Formula, Case, Method, Remark, Stable charge with the Fermi level at the VBM of amorphous InGa3Zn2O8 [e], Stable charge with the Fermi level at the CBM of amorphous InGa3Zn2O8 [e]
"O vacancy with 2 of its neighboring O swapped for 2 N, near the a-Al₂O₃/a-InGa₃Zn₂O₈ interface", 0.3 Å into the amorphous InGa3Zn2O8 from interface 1, HISS, one site in one model; shallow levels aren't counted; the defect moves or rebonds away from this site; includes a wider rearrangement of the stack, 4, 0.00
O-vacancy defect near the interface of an amorphous HfO₂ film on amorphous InGa₃Zn₂O₈, "5.5 Å into the amorphous HfO2 from interface 2, at a site bonded to 4 Hf", HISS, one site in one model; shallow levels aren't counted; a nearby site is lower; a lower state of another sort isn't counted; a lower structure may be missing, 2, 1